Calculated properties

When Mg5Au4Ga4 in I4/m is calculated with DFT (r2SCAN), the Bader volume averaged over Mg sites is 6.9 Å^3, the Bader volume averaged over Au sites is 34.7 Å^3 and the Bader volume averaged over Ga sites is 17.1 Å^3.
When RbAuBr2Cl in I4/mmm is calculated with r²SCAN+rVV10, the Bader volume averaged over Rb sites is 31.1 Å^3, the Bader volume averaged over Au sites is 20.4 Å^3, the Bader volume averaged over Br sites is 35.5 Å^3 and the Bader volume averaged over Cl sites is 32.0 Å^3.
When La4Pt3Au in Pmm2 is calculated with DFT (r2SCAN), the Bader volume averaged over La sites is 22.2 Å^3, the Bader volume averaged over Pt sites is 29.6 Å^3 and the Bader volume averaged over Au sites is 29.6 Å^3.
When Cr2GeTe6 in P-31m is calculated with r²SCAN+rVV10, the Bader volume averaged over Cr sites is 12.2 Å^3, the Bader volume averaged over Ge sites is 19.1 Å^3 and the Bader volume averaged over Te sites is 32.2 Å^3.
When Sr2Au3 in Cmcm is calculated with DFT (r2SCAN), the Bader volume averaged over Sr sites is 20.0 Å^3 and the Bader volume averaged over Au sites is 32.3 Å^3.
We ran DFT (r2SCAN) on ScW5Mo6 in Immm and found that its Bader volume averaged over Sc sites is 9.6 Å^3, its Bader volume averaged over W sites is 17.2 Å^3 and its Bader volume averaged over Mo sites is 16.0 Å^3.
We ran r²SCAN+rVV10 on CdIn2GeAs4 in I-42m and found that its Bader volume averaged over Cd sites is 23.4 Å^3, its Bader volume averaged over In sites is 23.2 Å^3, its Bader volume averaged over Ge sites is 19.4 Å^3 and its Bader volume averaged over As sites is 30.7 Å^3.
When Sr2BN2I in P21/m is calculated with DFT (r2SCAN), the Bader volume averaged over Sr sites is 19.8 Å^3, the Bader volume averaged over B sites is 4.0 Å^3, the Bader volume averaged over N sites is 24.1 Å^3 and the Bader volume averaged over I sites is 53.0 Å^3.